When LiAuO2 (No. 12) is calculated with r2SCAN+rVV10, the shear modulus G is 29 GPa and the Young's modulus is 80 GPa.

When cubic Laves phase TaCo2 is calculated with DFT (r2SCAN), the shear modulus G is 101.1 GPa and the Young's modulus is 264 GPa.

When RuBeP (No. 129) is calculated with DFT (r2SCAN), the shear modulus G is 48 GPa and the Young's modulus is 134 GPa.

When Li5Ni3N3 (No. 189) is calculated with DFT (r2SCAN), the shear modulus G is 51 GPa and the Young's modulus is 126 GPa.